First-principles data

- NbVW$_2$ (No. 10), P2/m order with 50% unlike pairs: DFT-LDA density of states within about 0.4 eV of the Fermi energy 0.775 states/eV per atom